Calculated properties

With rev-vdW-DF2//r²SCAN+rVV10, we obtain for the reaction [C6H4N3]* + HfCl4 → Cl* + [C6H4N3]HfCl3 at a full inhibitor layer of benzotriazole (bound by benzotriazole + OH* → C6H4N3* + H2O; 2.1 per nm²), less one molecule per cell, on a-SiO2 (4.1 OH/nm²) (1.45 nm² supercell) (remark: not checked against measurements; an unconfirmed saddle; one patch of a glass that a learned potential made; the reference layer relaxed to a lower form; the slab has a lower form) an E_TS − E(separated reactants) of 0.50 eV and an activation barrier from the adsorbed state of 1.66 eV.